DFT results

InGaZnO4 quenched into the amorphous state at 3 K ps⁻¹, O atom (bonded to 1 In, 1 Ga and 1 Zn; to 2 In, 1 Ga and 1 Zn without the defect; 2.66 Å from the defect) at an O vacancy (charge 0; the missing O was bonded to 1 In, 1 Ga and 2 Zn; nearest metals Zn at 1.4 Å, Zn at 1.7 Å, In at 2.3 Å, Ga at 2.7 Å and Ga at 3.1 Å)
functional: r2SCAN
remark: not checked against measurements; a learned potential made the glass; includes a lasting rearrangement of the glass; with the core hole its sign may differ
initial-state O 1s binding-energy shift (relative to its element's mean in the defect-free film): -0.22 eV
initial-state O 1s binding-energy shift (relative to the same atom without the defect): -0.26 eV